Simulation summary

Q: What does DFT-LDA give for orthorhombic BaCuGa2 in Cmcm (remark: doubtful: it includes the strain energy of another functional's geometry)?
A: The formation energy is -0.37 eV atom⁻¹.

Q: What does DFT (r2SCAN) give for rhombohedral N7Nb2Ti3V2 in R3m?
A: The formation energy is -1.51 eV atom⁻¹.